DFT results

compound & functional & result \\
\hline
P63/mmc Ti(10-10) on R-3m RbLaSe2(10-14) & r²SCAN+rVV10 & shortest interatomic distance across the interface 2.51 Å; interfacial dipole 1.49 eV \\
P-4m2 InGaAs2(100) [zincblende (110)] on I-43d Sc4C3(110) & r²SCAN+rVV10 & shortest interatomic distance across the interface 1.97 Å \\
cubic PtSn$_{2}$(110) on top of trigonal Si$_{3}$N$_{4}$(10$\bar{1}$0) & r²SCAN+rVV10 & shortest interatomic distance across the interface 2.08 Å; interfacial dipole -0.49 eV \\
C2/m TaSb2(20-1) on Pbca ZnAs(001) & r²SCAN+rVV10 & shortest interatomic distance across the interface 2.55 Å; interfacial dipole 0.24 eV \\
Pm-3m RuAl(100) on F-43m ThNiSn(100) & r²SCAN+rVV10 & shortest interatomic distance across the interface 2.43 Å; interfacial dipole 0.63 eV \\
cubic LuS(100) on top of SiC(100) [F$\bar{4}$3m] & r²SCAN+rVV10 & shortest interatomic distance across the interface 2.14 Å \\
I4/mmm In(110) on P-31m BaSb2O6(10-12) & r²SCAN+rVV10 & shortest interatomic distance across the interface 2.11 Å; interfacial dipole -0.50 eV \\
hexagonal Pd$_{2}$Si(10$\bar{1}$0) on top of monoclinic LuNbO$_{4}$(110) & r²SCAN+rVV10 & shortest interatomic distance across the interface 1.71 Å; interfacial dipole 1.57 eV \\